GGA-PBEsol predicts that Co4Ga3Sn (P4/mmm) (+1.5% uniaxial strain along [100]) has a volume per atom of 12.3 Å³ per atom.
HSE predicts that AgGaS2 (P3m1) (+3% [11-20] uniaxial strain) has an average lateral strain of -0.828 %.
GGA-PBEsol gives Au2CuPbTe4 (I-42m) a volume per atom of 30.4 Å³ per atom.
r²SCAN predicts that Zn5Ir6Al (Immm) has a volume per atom of 13.5 Å³ per atom.
BEEF-vdW predicts that famatinite-type In3GaAs4 (I-42m) has a volume per atom of 28.6 Å³ per atom.
rev-vdW-DF2 gives Mo2SSe3 (P3m1) (+1.5% isotropic strain within the (0001) plane) a calculated minimum direct band gap of 1.006 eV.
SCAN predicts that ZrCrSi4C6 (Pmm2) has a magnetic moment of 0.16 μ_B/atom.
GGA-PBEsol predicts that CdMnSe2 (Cm) has a calculated electronic band gap of 0.83 eV.
HSE06+D3(BJ) gives V2MoTe6 (C2/m) (+0.75% [100] uniaxial strain) a density of states within about 0.2 eV of the Fermi energy of 0.231 states/eV per atom.
PET-OMat-S (machine-learned potential) predicts that CdMg5Se6 (P3m1) has a second-order elastic constant C44 of 13.78 GPa, a polycrystalline Poisson's ratio ν (Hill average) of 0.344, a longitudinal sound velocity v_l (polycrystalline) of 4.297 km s⁻¹, a transverse acoustic velocity v_T in polycrystalline form of 2.096 km s⁻¹ and a Debye temperature from elastic constants of 232.4 K.
DFT-LDA gives SrZn2O3 (Immm) a calculated minimum direct band gap of 1.863 eV.
r²SCAN+SOC predicts that SrSnS3 (Cmcm) has a calculated electronic band gap of 0.60 eV.